First-principles data

[r2SCAN] S at the Mo(110)/TaN(0001) coincidence interface with N-terminated WC-type TaN, most energetically favourable site, 1 impurity atom per 1.05 nm², cell matching 15:14, misorientation 0.4°, strain on TaN 1.4%/-0.7% (remark: an idealized interface, with no sites tried inside the TaN): d_min(S-Mo) at the S solute = 2.35 angstrom, d_min(S-N) at the S solute = 2.66 angstrom, QTAIM charge of the S solute = -0.97 e, Voronoi atomic volume of segregated S = 14.6 Å3